Computed values

## ordered Mg0.75Zn0.25Pd3 in P4/mmm, No. 123
r2SCAN results
unscreened Drude ħω_p: 5.25 eV
minimum principal-axis bare plasma energy ħω_p,min: 5.16 eV
−Re(ε)/Im(ε) at a wavelength of 633 nm: 0.33
opaque-surface solar absorptance α_sol: 31 %
visible light transmittance of a 10 nm film: 25 %
hyperbolic spectral bandwidth Δ(ħω): 0.00 eV

## AlMn5Nb4 in P4/mmm, No. 123
r2SCAN results
formation energy per atom: 0.0 eV atom⁻¹

## Ir4Mg8B in Fd-3m, No. 227
r2SCAN results
unscreened Drude ħω_p: 3.08 eV
first (lowest) plasmon energy: 14.88 eV
−Re(ε)/Im(ε) at a wavelength of 633 nm: 0.07
opaque-surface solar absorptance α_sol: 40 %
visible light transmittance of a 10 nm film: 21 %
interband ε2 averaged over 800–2500 nm: 34

## PtCd2Br8 in C2/m, No. 12
r2SCAN+SOC results
valence-band spin splitting Δv: 0.00 meV
valence-band spin-splitting constant: 0.00 eV Å
CB spin splitting: 0.00 meV
CB spin-splitting coefficient α: 0.00 eV Å